| crystal | symmetry | system | method | result |
|---|---|---|---|---|
| Y4IrIn | F-43m | Rh substituting for Ir, 1 in 4 | DFT (r2SCAN) | unit-cell edge length a 13.69 angstrom; mean distance between the dopant and its 6 nearest neighbours 2.836 angstrom; ΔV/V (per-atom volumes) -0.018 % |
| hexagonal Zr$_6$PdSe$_2$ | P$\bar{6}$2m | (10$\bar{1}$0) facet, 19.3 Å film | HISS | calculated E$_{gap}$ 0.0 eV |
| trigonal Ti$_8$Si$_2$C$_3$N$_3$ | P$\bar{3}$m1 | - | HSE12s | electronic density of states near the Fermi level (within about 0.4 eV) 0.244 states/eV per atom |
| tetragonal Ti$_2$Pt | I4/mmm | Co$_\text{Pt}$ center, 1 in 9 | DFT (r2SCAN) | electronic density of states near the Fermi level (within about 0.4 eV) 0.653 states/eV per atom |